DFT results

## NaBaFe2F9 [P2_1/c]
r2SCAN+U shifted to the HSE06 gap results
refractive index at long wavelengths: 1.54
electronic permittivity: 2.37
refractive index at 589 nm: 1.55
birefringence at long wavelengths: 0.005
birefringence at 589 nm: 0.005
Abbe number: 47

## RbNaRhCl6 [P312]
r2SCAN+rVV10 results
largest spin moment within a sphere: 0.59 μB